Computed values

Within r2SCAN meta-GGA, Sc2AsSe [R-3m] (on the lattice of Sc2AsS) is found to have an avg. NN distance r$_{NN}$ of 2.655 Å and an average Se-site bond length (6 nearest neighbors) of 2.716 Å.

tetragonal Ni$_3$Sn [I4/mmm, No. 139] ((110) biaxial strain, ε = -2%) was studied in r2SCAN meta-GGA, where its strain along the (110) plane normal equals 2.339 %.

Within HSE06 hybrid DFT, tetragonal Ag$_3$CuAl$_4$ [P4/mmm, No. 123] is found to have an average volume per atom of 16.0 Å³ per atom.

Within DFT (PBEsol), monoclinic LuSbO$_4$ [C2/c, No. 15] (remark: doubtful: two programs disagree under PBEsol) is found to have a hole eff. mass (directional harmonic avg.) of 3.126 m₀.

orthorhombic K$_2$TlCl$_3$ [Immm, No. 71] was studied in HSE06 hybrid DFT, where its d$_{max}$ from Tl to its first coordination shell equals 3.254 Å.

Within PET-OMAD-S (machine-learned potential), cubic Pd$_2$AgZn [Fm$\bar{3}$m, No. 225] is found to have a lowest zone-center optical phonon frequency (negative if imaginary) of 144.5 1/cm.

rhombohedral Al$_6$GaP$_3$As$_4$ [R3m, No. 160] was studied in r2SCAN meta-GGA, where its average volume per atom equals 21.8 Å³ per atom.

tetragonal CuKO2Rb2 [I4/mmm] was studied in SOGGA (remark: without LO-TO splitting), where its maximum zone-center phonon frequency (no LO-TO splitting) equals 622 1/cm.

Within HSE06 hybrid DFT, Hg4RhNi [I4/mmm] is found to have an average volume per atom of 20.6 Å³ per atom.

tetragonal KAg$_2$VO$_4$ [I$\bar{4}$2m, No. 121] (under 2.5 GPa pressure) was studied in DFT (PBEsol), where its average volume per atom equals 14.3 Å³ per atom.

monoclinic Ge$_5$C$_3$ [Cm, No. 8] was studied in PET-OMat-S (machine-learned potential), where its average volume per atom equals 14.8 Å³ per atom.

Within vdW-DF-cx, rhombohedral As$_4$Se$_3$ [R$\bar{3}$m, No. 166] (remark: doubtful: it includes the strain energy of another functional's geometry) is found to have an E$_{form}$ of -0.08 eV per atom.